{"compound": "dissociation step *CF2C(O)CC(CF)O → *CF2C(O)CCO + *CF on the (111) facet of Cu", "method": "optB88-vdW//rev-vdW-DF2", "remark": "the same calculation in rev-vdW-DF2 missed its lab check", "activation energy (E_a) relative to the adsorbed reactant state [eV]": 0.95}
{"compound": "SiH3N(CH3)2(ads) → N(CH3)2(ads) + SiH3(ads) on TiSi(210) (Si termination, cell axes b < c < a)", "method": "r2SCAN+rVV10//rev-vdW-DF2", "remark": "the same calculation in rev-vdW-DF2 missed its lab check", "activation energy (E_a) relative to the adsorbed reactant state [eV]": 0.63, "TS energy vs. gas-phase reactant [eV]": -1.09}
{"compound": "reaction Ti(Cp)* → Ti* + (Cp)* on Si/Ti-terminated C54-TiSi2(131) (axes a < b < c)", "method": "RPBE//rev-vdW-DF2", "remark": "a much lower path may exist", "activation energy (E_a) relative to the adsorbed reactant state [eV]": 1.84}
{"compound": "dissociation of adsorbed CH3C(CH2)CH2 into adsorbed CH3C(CH)CH2 and H on W(110)", "method": "r2SCAN+rVV10//rev-vdW-DF2", "remark": "the same calculation in rev-vdW-DF2 missed its lab check", "activation energy (E_a) relative to the adsorbed reactant state [eV]": 0.46}